| Compound | Space group | Functional | E_form [eV atom⁻¹] |
|---|---|---|---|
| Al2B2N3As | P-6m2, No. 187 | rev-vdW-DF2 | -0.18 |